Simulation summary

Mo$_2$Ga$_2$C (space group P6$_3$/mmc, no. 194), arsenic substituting for gallium, substitution level 1/16
functional: DFT (r2SCAN)
average DOS within approximately ±0.4 eV of the Fermi level: 0.384 states/eV per atom

CsVO$_3$ (space group Pbcm, no. 57), (010) facet, 12.1 Å thick film
functional: DFT (LDA)
E$_{vac}$ − E$_{CBM}$: 3.16 eV

ordered Cs$_{0.5}$K$_{0.5}$InPb (space group P4mm, no. 99), neutral potassium monovacancy, 24-atom simulation cell
functional: hybrid DFT (HSE06)
remark: doubtful
average DOS within approximately ±0.4 eV of the Fermi level: 0.297 states/eV per atom

YBiCl$_6$ (space group C2, no. 5), selenium substituting for chlorine (site 2 of 3), substitution level 1/24
functional: DD-r2SCANH
theoretical occupied-unoccupied gap: 3.394 eV
total magnetic moment per cell: 1 μ_B
maximum local spin moment: 0.731 μ_B

Sc$_5$Sb$_3$PSe (space group Cm, no. 8)
functional: DFT (PBEsol)
volume: 22.2 Å3/atom

InSe$_2$, nanosheet
functional: DFT (LDA)
E$_{vac}$ − E$_{CBM}$: 5.15 eV

Sc$_6$RuTe$_2$ (space group P31m, no. 157), phosphorus substituting for tellurium, substitution level 1/6
functional: DFT (r2SCAN)
lattice constant a: 7.632 angstrom
c-axis lattice parameter: 3.873 angstrom
mean distance between the dopant and its 9 nearest neighbours: 2.867 angstrom
lattice volume change on a per-atom basis: -1.749 %

MoNiAu2 (space group P4mm)
functional: DFT (r2SCAN)
volume: 15.1 Å3/atom

Sc$_4$CS$_3$ (space group I4/mmm, no. 139), (100) facet, 7.6 Å thick film
functional: HISS
average DOS within approximately ±0.2 eV of the Fermi level: 0.270 states/eV per atom

Ti$_6$AlPb (space group P$\bar{3}$m1, no. 164)
functional: DFT (PBEsol)
average DOS within approximately ±0.4 eV of the Fermi level: 1.129 states/eV per atom
highest Gamma-point phonon wavenumber of the calculated cell: 300.6 1/cm

ordered In$_{0.25}$Ga$_{0.5}$Al$_{0.25}$P (space group P3m1, no. 156), neutral gallium monovacancy (site 1 of 2), 32-atom simulation cell
functional: vdW-DF-C09
total magnetic moment per cell: 1.065 μ_B
maximum local spin moment: 0.386 μ_B

wurtzite-stannite ZnCu2GeS4, Te_S (site 2 of 3), 1 in 16
functional: SG4
substitution energy E$_{sub}$: 1.13 eV

PrIrGe (space group Pnma, no. 62)
functional: hybrid DFT (HSE06)
theoretical band-gap energy: 0.00 eV

Mn$_2$ZnC (space group R$\bar{3}$m, no. 166), (11$\bar{2}$0) facet, 5.6 Å thick film
functional: HISS
average DOS within approximately ±0.2 eV of the Fermi level: 0.320 states/eV per atom
spin polarisation near the Fermi level: 0.39 %
maximum local spin moment: 3.458 μ_B

Mo$_4$Cr$_3$ (space group I4/mmm, no. 139)
functional: DFT (r2SCAN)
average DOS within approximately ±0.2 eV of the Fermi level: 0.622 states/eV per atom

CuGaTe$_2$ (space group P3m1, no. 156)
functional: DFT (r2SCAN)
average DOS within approximately ±0.2 eV of the Fermi level: 0.185 states/eV per atom
average electron speed at the Fermi level: 3.050 10⁵ m/s

MnS2 (space group P63mc), sheet, 4 layers
functional: rev-vdW-DF2
average nearest-neighbor distance: 2.319 angstrom
vertical height h between the lowest and highest atoms: 19.68 angstrom
average layer spacing d$_{avg}$: 5.663 angstrom

Rb2TeBr6 (space group I4/m), (101) surface, 18.6 Å film
functional: hybrid DFT (HSE06)
ionization potential: 6.53 eV

Y$_3$Ru$_2$Zn (space group P4/mmm, no. 123), (110) facet, 9.6 Å thick film
functional: HSEsol
remark: doubtful
average DOS within approximately ±0.2 eV of the Fermi level: 0.582 states/eV per atom

PdTl$_2$ (space group I4/mcm, no. 140), platinum substituting for palladium, substitution level 1/8
functional: DFT (r2SCAN)
lattice constant a: 6.813 angstrom
c-axis lattice parameter: 5.828 angstrom
mean distance between the dopant and its 10 nearest neighbours: 2.928 angstrom
lattice volume change on a per-atom basis: 0.015 %

AgCuNiSn (space group R$\bar{3}$m, no. 166)
functional: PET-OMat-S (machine-learned potential)
lowest zone-center optical phonon frequency (negative if imaginary): 53.53 1/cm

AgAl8 (space group I4/mmm), (101) surface, 10.9 Å film
functional: hybrid DFT (HSE06)
work function Φ: 4.24 eV

fergusonite LuTaO$_4$ (space group C2/c, no. 15), gold substituting for tantalum, substitution level 1/4
functional: hybrid DFT (HSE06)
theoretical maximum bandgap in the neighbourhood of the Fermi energy: 3.124 eV
theoretical occupied-unoccupied gap: 3.124 eV

CuIn$_2$Sb$_2$ (space group P2$_1$/c, no. 14), (001) facet, 11.2 Å thick film
functional: HISS+SOC
work function Φ: 3.99 eV